First-principles data

ZrTa2 (Fd-3m) by vdW-DF-cx (remark: without LO-TO splitting) -> highest Γ-point phonon frequency 226 cm-1
cadmium mercury zinc telluride (CdHgZnTe$_3$) (Imm2), (001) biaxial strain, ε = -1.5% by Stillinger-Weber (force field) -> strain energy 2.942 meV/atom, ⟨σ$_∥$⟩ (tension positive) -0.988 GPa
indium gallium aluminum oxide (In$_2$GaAlO$_6$) (R3) by HSE06@PBE -> calculated smallest direct gap 3.607 eV
half-Heusler LuNiSb (F-43m), (111) in-plane biaxial strain of +3.6%, no out-of-plane cell relaxation by MACE-MPA-0 (machine-learned potential) (remark: without LO-TO splitting) -> highest Γ-point phonon frequency 167 cm-1
intermetallic Ta$_3$Al (Pm-3n) by PBEsol -> ΔE$_f$ -0.11 eV atom⁻¹ [measured: Ta3Al (phase not stated): formation enthalpy -37.2 kJ/mol (298 K, Knudsen effusion mass spectrometry)]
manganese cadmium oxide (Mn$_6$CdO$_8$) (Fm-3m) by r²SCAN -> largest atomic spin magnetic moment 4.120 μB
ZnSiN$_2$ (R3m) by MACE-MPA-0+D3(BJ) (machine-learned potential) -> V/N 10.6 Å^3/atom
gallium aluminum nitride (GaAlN$_2$) (Pmn2$_1$) by PBE0@PBE -> calculated bandgap energy 4.95 eV
potassium manganese hydride (KMnH$_3$) (Pm-3m), ↑↓↑↓ spin stacking of (001) planes by PBEsol (remark: doubtful) -> density of states within about 0.4 eV of the Fermi energy 0.264 states/eV per atom
In$_2$SbAs (I-42d) by PET-OMat-S (machine-learned potential) -> V/N 32.9 Å^3/atom
GaAl$_3$P$_2$As$_2$ (Pm), (001) biaxial strain, ε = -1% by HSE06 -> calculated bandgap energy 2.05 eV
In8Te2Se5S, sheet, +3% uniaxial strain in its plane, at right angles to a shortest lattice vector, other dimensions held by PBEsol -> average nearest-neighbor distance ⟨d$_{NN}$⟩ 2.660 Å, thickness d from the bottommost to the topmost atom 5.596 Å, shortest bond length from S to its first coordination sphere 2.547 Å, distance from sulfur to the furthest atom in its first coordination sphere 2.561 Å